Simulation summary

When KCl2 (I4/mmm) (on the lattice of RbCl2) is calculated with HSE06 (remark: without LO-TO splitting), the top zone-centre optical mode is 476 cm⁻¹.
We ran PBEsol on TeSnO$_{4}$ (P2$_{1}$3) (remark: doubtful) and found that its orientationally averaged effective hole mass (harmonic average) is 2.854 mₑ.